{"formula": "B in place of one Ti atom 0.6 Å below the Si/Ti-terminated C54-TiSi2(131) surface", "case": "axes a < b < c, B relaxes off the site", "xc": "rev-vdW-DF2", "remark": "this method missed its lab check on pure metals; metastable, as a structure with a displaced host atom lies over 1 eV lower", "substitution energy (B taken from gaseous BH3 minus 3/2 H2, Ti returned to solid Ti) [eV]": 2.54}
{"formula": "HfH + Cl⁺ + 2e⁻ channel in the electron ionization of gas-phase HfHCl", "xc": "PBE0-D3(BJ)//ωB97X-D3(BJ)", "remark": "not checked against measurements", "thermochemical threshold energy at 0 K [eV]": 18.23}
{"formula": "the reaction Ti(C2H4)Cl3* → TiCl3* + C2H4* on Al-terminated Al3Ti(110)", "xc": "r2SCAN+rVV10//rev-vdW-DF2", "remark": "the same calculation in rev-vdW-DF2 missed its lab check", "activation barrier from the adsorbed reactant [eV]": 0.70}
{"formula": "interstitial H in amorphous In-Zn oxide (In:Zn = 5:1)", "case": "charge +1, as a hydroxyl whose O is bonded to In at 2.26 Å, In at 2.32 Å, In at 2.41 Å, with the next O 1.88 Å from H", "xc": "DFT (r2SCAN)", "remark": "a learned potential made the glass; this method's wavenumbers just missed their lab check", "harmonic O-H stretch wavenumber [cm-1]": 3287, "O-H bond length [Å]": 0.990, "Bader charge of H [e]": 0.61}
{"formula": "gaseous Se(SiMe3)2", "case": "name: bis(trimethylsilyl)selenium", "xc": "CCSD(T)//ωB97X-D3(BJ)", "remark": "not checked against measurements", "vertical ionization energy [eV]": 8.37, "adiabatic ionization energy [eV]": 7.97}
{"formula": "fluorinated monoclinic HfO2(-111) surface at a F coverage of 18.3 nm⁻²", "case": "reaction Hf* + TMEDA(g) → Hf(TMEDA)* (TMEDA = tetramethylethylenediamine) at a top Hf atom (originally bonded to already come out onto the surface, 6.3 Å from its site, and has 6 F), 1.31 nm² supercell with the surface rebuilt", "xc": "HSE06-D3(BJ)//r2SCAN+rVV10", "remark": "not checked against measurements; the surface has many rebuilt forms, and lower ones may exist; the surface is metastable, as it has a lower form", "reaction energy of the ligand's uptake [eV]": -2.73}
{"formula": "Rh interstitial in hydrogenated amorphous silicon carbonitride (a-SiCN:H, 39 at.% H)", "case": "most stable site in each amorphous cell, cell-averaged", "xc": "r2SCAN+rVV10 on r2SCAN geometries", "remark": "not checked against measurements; the glass is a bond-switching model; inside a band", "transition level above valence band (+3/+2) [eV]": -0.61, "transition level above valence band (+2/+1) [eV]": -0.49}
{"formula": "single Rh atom on suspended single-layer 1H-TaS2 with one V_S in the top face", "xc": "RPBE on rev-vdW-DF2 geometries", "remark": "the same calculation in r2SCAN+rVV10 missed its lab check", "binding energy (at its deepest site, against the free atom, positive if bound) [eV]": 4.34, "energy relative to the free atom (at the transition state for passing through) [eV]": -2.34, "energy relative to an adatom on the pristine sheet (at its deepest site) [eV]": -0.85, "energy relative to an adatom on the pristine sheet (at the transition state for passing through) [eV]": 1.16}
{"formula": "GaAs", "sg": "F-43m", "case": "silicon on the arsenic sublattice at the As core of a vacancy-type Frank partial, partial with b = 1/3⟨111⟩ bounding a (111) stacking fault, ξ ∥ ⟨110⟩, lowest-energy core of those found, 1 defect per 16.0 Å of line length", "xc": "DFT (r2SCAN)", "distance from Si to its nearest atom (at the core, charge -1) [Å]": 2.4, "Löwdin charge of Si (at the core, charge -1) [e]": 0.05, "distance of its best site from the core's centre (charge -1) [Å]": 4.1, "excess Voronoi volume of its best site in the clean core (charge -1) [%]": 13.4}
{"formula": "elementary step *SiH2Cl2 → *SiH2Cl + *Cl over Sc/Si-terminated ScSi(010) (lattice parameters ordered c < a < b)", "xc": "rev-vdW-DF2", "remark": "this method missed its lab check; it probably has a faster way to split; no saddle was found on the path", "energy of the proposed path's top above the adsorbed reactant [eV]": 0.00, "energy of the proposed path's top relative to the gas-phase reactant [eV]": -2.33}
{"formula": "MoO(C6H6)* dissociation into MoO* and C6H6* on Mo(111)", "xc": "r2SCAN+rVV10//rev-vdW-DF2", "remark": "this method puts whole depositions too far uphill", "reaction energy (each species adsorbed separately) [eV]": 0.25}
{"formula": "amorphous InGaZnO4 quenched at 270 K/ps", "case": "O atom (bonded to 2 In and 1 Zn; to 2 In and 2 Zn without the defect; 2.32 Å from the defect) at an O vacancy holding one H (charge -1; as H on metal; the missing O was bonded to 2 In and 1 Ga; nearest metals Zn at 1.7 Å, In at 2.0 Å, In at 2.5 Å, Zn at 3.0 Å and Ga at 3.5 Å)", "xc": "LAK on r2SCAN geometries", "remark": "such values missed their lab check; a learned potential made the glass; it may ionize in a larger cell; metals trap two of the electrons, and in HSE06 such forms are almost never as stable as charge +1", "quadrupole coupling C_Q of ¹⁷O [MHz]": 5.88}
{"formula": "wurtzite ZnO", "sg": "P63mc", "case": "S on O's site next to interstitial H, charge +1, Cs symmetry, local vibrational mode: the 3rd highest of 4 found about its light atoms, a bend or wag of H across its bond to O", "xc": "HSE06 at r2SCAN's lattice", "remark": "further local modes may be missing", "harmonic wavenumber [cm-1]": 766}
{"formula": "p(2×2)-O/Ir(111) (0.25 ML, fcc hollow)", "case": "C atom (bonded to H and 2 O) of intact adsorbed HCOOH, at a coverage of 0.98/nm²", "xc": "r2SCAN ΔSCF on r2SCAN+rVV10 geometries", "core-level C 1s binding energy (from the Fermi level, calibrated to one measured line) [eV]": 287.56}
{"formula": "conversion of aqueous [Ca(H2O)9]²⁺ to [Ca(OH)(H2O)6]⁺ and H⁺ accompanied by loss of 2 H2O molecules", "xc": "ωB97M-V/C-PCM//B3LYP-D4 with no outer waters and a literature proton hydration energy", "remark": "the same calculation in ωB97M-V/SMD missed its lab check", "pKa at 25 °C": 11.0}
{"formula": "parkerite-type Bi2Ni3Se2", "case": "r2SCAN-relaxed structure, c < b < a", "xc": "LAK", "mean Fermi velocity [×10⁵ m/s]": 6.15}
{"formula": "Ag at the Mo(001)/TiN(001) coincidence interface", "case": "energetically preferred site, 0.79 nm² of interface per solute atom, 8:9 surface cells matched at 45°, mismatch strain of -0.7% and -0.7% taken up by TiN", "xc": "DFT (r2SCAN)", "remark": "an idealized interface, with no sites tried inside the TiN", "shortest Ag-Ti distance from the solute [Å]": 2.63, "shortest Ag-Mo distance from the solute [Å]": 2.74, "shortest Ag-N distance from the solute [Å]": 3.32, "Bader charge of the Ag solute [e]": -0.82, "Voronoi volume of the Ag solute [Å³]": 16.5}
{"formula": "a free-standing (112) film of 8 cation layers cut from tetragonal (P42/nmc) ZrO2", "case": "indexed on a 3.6 × 3.6 × 5.2 Å cell, bare", "xc": "PBEsol on r2SCAN+rVV10 geometries", "remark": "not checked against measurements", "energy of the crystal that it was cut from relative to the bulk monoclinic (P21/c) phase [meV per cation]": 78.7}
{"formula": "aqueous conversion of [Sr(C6H4O2)(H2O)6] (distorted dodecahedral, singlet, ligand bound by 2 phenolic O) to [Sr(C6H5O2)(OH)(H2O)6] (capped square antiprismatic, singlet, ligand bound by 1 phenolic O and 1 phenolic OH, protonated at coordinated phenolic O)", "case": "balanced by liquid water; ligand, in any protonation state: catecholate", "xc": "ωB97M-V/SMD//B3LYP-D4 with no outer waters", "remark": "not checked against measurements", "standard Gibbs energy change at 25 °C [kJ/mol]": 28.8}
{"formula": "polar orthorhombic (Pca21) HfO2 with Y on 3.12% of the cation sites and F on 1.56% of the anion sites", "case": "stress-free, one quasi-random Hf31YO63F cell, uniform polarization reversal with oxygen crossing the cation planes, through Pbcm", "xc": "HSE06 on r2SCAN+rVV10 geometries", "calculated band gap (at the transition state) [eV]": 5.9}
{"formula": "gas-phase reaction SiH3(NSi2H6) + NH3 → SiH2(NH2)(NSi2H6) + H2", "case": "NSi2H6: disilylamido", "xc": "CCSD(T)//PBE0-D3(BJ)", "remark": "not checked against measurements; the barrier from the reactants' complex may be much higher", "activation enthalpy at 298 K (one step, from separated reactants) [kJ/mol]": 150.1}
{"formula": "P42/nmc-phase ZrO2 whose cation sites are 6.25% Er and whose O sites are 1.56% vacant, the vacancies compensating the dopant", "case": "polar-phase (111) in-plane lattice, ε_∥ = 0%, this phase in its lowest-energy epitaxial orientation, single quasirandom Zr30Er2O63 supercell", "xc": "r2SCAN+rVV10", "remark": "not checked against measurements", "shortest edge of the pseudocubic cell [Å]": 5.093, "middle edge of the pseudocubic cell [Å]": 5.103, "longest edge of the pseudocubic cell [Å]": 5.201}
{"formula": "free pair of neutral magnesium and cobalt atoms", "case": "lowest-energy electronic solution found, head-on encounter, energy as E_CM", "xc": "scalar-relativistic Hartree-Fock", "remark": "not checked against measurements", "distance of closest approach (at 3000 eV) [Å]": 0.2843}
{"formula": "gas-phase DEA reaction MgFCl + e⁻ → MgF + Cl⁻", "xc": "PBE0-D3(BJ)//ωB97X-D3(BJ)", "remark": "not checked against measurements", "thermochemical threshold energy at 0 K [eV]": 1.08}
{"formula": "Al(CH3)2* on Ni(111)", "xc": "r2SCAN+rVV10//rev-vdW-DF2", "remark": "the same calculation in rev-vdW-DF2 missed its lab check; some starts fell apart, so it may be short-lived", "formation energy (against Al(s), CH4(g) and H2(g)) [eV]": -0.11}
{"formula": "amorphous In-Ga-Zn oxide (In:Ga:Zn = 1:3:6)", "case": "O atom (neighbours Zn at 1.91 Å (which has 3 O), Ga at 1.93 Å (4 O), Zn at 1.99 Å (4 O), Zn at 2.17 Å (4 O); 2.67 Å from the defect) at an O vacancy (charge 0; the missing O was bonded to 1 Ga and 3 Zn; nearest metals Zn at 1.5 Å, Ga at 1.5 Å, Zn at 2.0 Å, Zn at 2.3 Å and Zn at 3.4 Å), 1 eV broadening, energy scale calibrated to ZnO's measured peak", "xc": "LAK with a full core hole on r2SCAN geometries", "remark": "such values missed their lab check; a learned potential made the glass", "onset of the O K-edge absorption (where the cross-section reaches 0.25 Mb) [eV]": 531.96, "centroid of the O K-edge absorption (over 528 to 548 eV) [eV]": 538.56, "peak energy of the O K-edge absorption (1st of 3 peaks) [eV]": 533.2, "peak energy of the O K-edge absorption (2nd of 3 peaks) [eV]": 535.6, "peak energy of the O K-edge absorption (3rd of 3 peaks) [eV]": 541.4}
{"formula": "the gas-phase dissociative electron attachment e⁻ + GeFI2 → GeFI⁻ + I", "xc": "r2SCAN-D4//ωB97X-D3(BJ)", "remark": "not checked against measurements", "thermochemical threshold energy at 0 K [eV]": -0.43}
{"formula": "clean (100) surface of silicon with p(2×2) ordering of buckled dimers", "case": "surface Si atom (bonded to 3 Si, and to N of the adsorbate; 0.2 Å below the adsorbate-free surface's top heavy atom) beside reacted SiMe3(NHSiMe3) (split into C3H9Si (on Si) and C3H10NSi (on Si)), at a coverage of 0.85/nm²", "xc": "r2SCAN+rVV10", "remark": "other products may be lower", "shortest bond length Si-Si [Å]": 2.37, "longest bond length Si-Si [Å]": 2.45, "bond length Si-N (to the adsorbate) [Å]": 1.73}
{"formula": "anatase TiO2 with 1 La for Ti and 1 Cl for O in 8 formula units", "case": "lowest arrangement found, stress-free, space group Cm, the ideal anatase cell's axes a ≤ b", "xc": "DFT (PBEsol)", "remark": "not checked against measurements; the anatase cell is partly reconstructed; its symmetry isn't settled; includes local shifts around the defects", "mean polar displacement of Ti along a [Å]": 0.000, "mean polar displacement of Ti along b [Å]": 0.129, "mean polar displacement of Ti along c [Å]": 0.076, "ionic polarization from formal charges [μC/cm²]": 24.0}
{"formula": "aqueous [Cu(NH3)3]⁺ ion", "case": "trigonal planar, singlet", "xc": "B3LYP-D4/C-PCM with no outer waters", "shortest bond length from Cu to ammonia [Å]": 2.040, "longest bond length from Cu to ammonia [Å]": 2.090}
{"formula": "CCHCHCCHC* dissociation into CCHCHC* and CHC* on Rh(111)", "xc": "rev-vdW-DF2", "remark": "this method missed its lab check", "activation barrier from the adsorbed reactant [eV]": 1.46}
{"formula": "AlN(10-10) slab with 3.2 HBr per nm² adsorbed on its originally bare surface", "case": "0.93 nm² surface cell", "xc": "r2SCAN+rVV10", "remark": "from a provisional projection", "mean ICOHP of the intact back bonds to Al before the modification (surface N bonded to 1 H of the added atoms) [eV]": -6.81, "mean ICOHP of the intact back bonds to Al after the modification (surface N bonded to 1 H of the added atoms) [eV]": -5.47}